Simulation summary

polar orthorhombic (Pca21) ZrO2, clamped to the polar phase's (111) plane at -1% biaxial strain, in its own lowest orientation
functional: r2SCAN+rVV10
remark: not checked against measurements
theoretical bandgap energy: 4.4 eV

4H-SiC (P63mc) with Ga on 2.08% of the Si sites (1.0×10²¹ cm⁻³), periodic array of neutral dopants, site beside 4 C (hexagonal), at the undoped r2SCAN lattice, site symmetry 3m, no spin-orbit coupling
functional: LAK on r2SCAN geometries
remark: not checked against measurements; another form is close in energy, and other methods may prefer it
number of free holes per dopant atom: 1

4H-silicon carbide [P6<sub>3</sub>mc, no. 186], platinum incorporated on the silicon sublattice, polytype 4H, h site of the Si sublattice, defect charge +2
functional: DFT-PBEsol
remark: from a small supercell, whose images affect the defect strongly
diagonal element of the isotropic on-site force-constant matrix of Pt: 19.5 eV/Å²

W [Pm-3n], W migration by the vacancy mechanism, self-diffusion
functional: optB86b-vdW on r2SCAN geometries
remark: not checked against measurements
E<sub>m</sub> (3D): 2.73 eV

wurtzite-structure GaN containing 12.5 at.% zinc and 12.5 at.% titanium relative to total cations, fully relaxed, one Ga<sub>36</sub>Zn<sub>6</sub>Ti<sub>6</sub>N<sub>48</sub> SQS, uniform switching through the layered hexagonal (P6_3/mmc) structure
functional: r2SCAN+rVV10
V‡ per cation site: 22.33 Å³
c/a at the transition state: 1.395
theoretical bandgap energy (at the transition state): 1.4 eV

Te-doped polar orthorhombic ZrO<sub>2</sub> (Pca2₁) with Te on 6.25% of cation sites, fully relaxed, single Zr<sub>30</sub>Te<sub>2</sub>O<sub>64</sub> SQS
functional: r2SCAN+rVV10
crystal density: 6.089 g/cm^3
effective polar phonon frequency ω<sub>eff</sub>: 303 cm^-1

third intermediate in the aqueous cleavage of the Si-N bond of SiH2(NH2)-NHSiH3 (a cluster model of hydrogen-rich nitride or polysilazane) by HF2⁻, 3 further explicit waters, etchant at 1 mol/L, associative path; at this point: adduct
functional: ωB97M-V/SMD//B3LYP-D4
bond order (Wiberg) of the Si–N linkage to the departing fragment: 0.40
q<sub>IAO</sub>(central Si): 1.40 e
IAO partial charge of the leaving nitrogen atom: -0.96 e

amorphous SiO2 with 4.1 OH per nm², reaction C2H2N3* + H2O → triazole + OH* at a full inhibitor layer of 1,2,4-triazole (bound by triazole + OH* → C2H2N3* + H2O; 3.4 per nm²), 1.45 nm² cell, gas at 10 Pa
functional: transition-state theory on r2SCAN+rVV10
remark: this method missed its lab check on layers' densities and losses; one patch of a glass that a learned potential made; the slab has a lower form
log10 of the first-order rate constant for desorption of the gaseous product in s⁻¹ at 250 °C: 11.5
lg of the reactive collision probability at the surface at 250 °C: -0.5

amorphous phase of Si<sub>3</sub>N<sub>4</sub>, reaction Si-N + H2S → Si-SH + H-N of one molecule with one Si-N bond, single 1.82 Å bond picked for low TS energy, attacked Si 4-fold coordinated by N, leaving N 3-fold coordinated by Si with its other bonds at 90° and 134° to this one
functional: r2SCAN+rVV10
remark: a learned potential made the glass; the highest of 2 saddles
theoretical E<sub>g</sub> (Γ point, TS): 3.54 eV

a free-standing (001) film of 6 cation layers cut from monoclinic (P21/c) HfO2, 1×2 cell, bare
functional: HSE06 on r2SCAN+rVV10 geometries
remark: this method missed its lab check; the k-mesh can miss a band edge
IE from the bulk valence band edge (two-face mean): 8.81 eV

oxygen vacancy, amorphous InGaZnO<sub>4</sub>, 3 K/ps cooling, structure 1, 168 atoms per cell, E<sub>F</sub> = E<sub>C</sub>, μ = ½E(O<sub>2</sub>)
functional: hybrid DFT (HSE06)
remark: a learned potential made the glass; not checked against measurements
E<sub>f</sub> at the most stable site (q = 0): 2.67 eV

gas-phase dissociative electron attachment e⁻ + iPrOH → CH3CH(CH2)OH⁻ + H, parent molecule: isopropanol
functional: ωB97M-V//ωB97X-D3(BJ)
remark: not checked against measurements
0 K thermochemical limit for the reaction: 3.69 eV

Pt<sub>5</sub>GaP [P4/mmm, no. 123], r2SCAN lattice parameters and atomic positions
functional: HSE06 + Boltzmann transport with a constant mean free path
remark: the same calculation in r2SCAN missed its lab check; the lattice has imaginary phonons at 295 K in one or more functionals
apparent charge-carrier density from the modulus of the mean Hall constant at 295 K: 0.736 ×10²² cm⁻³
μ<sub>H</sub>(295 K) per nm of mean free path: 1.97 cm²/(V s)

wurtzite-type ZnO, (0001) film, ε<sub>xx</sub> = ε<sub>yy</sub> = -3%
functional: r2SCAN+rVV10
remark: this method missed its lab check
optical dielectric constant normal to the c-axis: 4.36
out-of-plane optical dielectric constant (parallel to c): 4.60

elementary step SiCl<sub>2</sub>* + * → SiCl* + Cl* on tetragonal MoSi<sub>2</sub>(112) with Si termination
functional: harmonic transition-state theory on r2SCAN+rVV10//rev-vdW-DF2
remark: the same calculation in rev-vdW-DF2 missed its lab check on barriers; the surface itself rearranges
log₁₀(k_−1/s⁻¹), reverse step, per site with θ = 1 for each reacting adsorbate, T = 300 °C: 6.3

gas-phase dissociative ionization e⁻ + SnMe(NMe2) → Sn(NMe2) + CH3⁺ + 2 e⁻
functional: CCSD(T)//ωB97X-D3(BJ)
remark: not checked against measurements
0 K thermochemical limit for the reaction: 12.27 eV